With transition-state theory with Eckart tunneling on CCSD(T)//ωB97X-D3(BJ), we obtain for the oxidative addition reaction RhCl3 + SiH4 → RhH(SiH3)Cl3 in the gas phase (remark: the same calculation in ωB97M-V missed its lab check on rates; a ground state's spin is unsure; overstated, as the saddle lies below the reactants; may be far slower at low pressure; its basis overbinds saddles with such heavy atoms, so the barrier is probably too low) a log10 of the rate constant in cm³ molecule⁻¹ s⁻¹ (100 °C, high-pressure limit) of -9.4, a log10 of the rate constant in cm³ molecule⁻¹ s⁻¹ (200 °C, high-pressure limit) of -9.3, a log10 of the rate constant in cm³ molecule⁻¹ s⁻¹ (300 °C, high-pressure limit) of -9.4 and a log10 of the rate constant in cm³ molecule⁻¹ s⁻¹ (400 °C, high-pressure limit) of -9.6.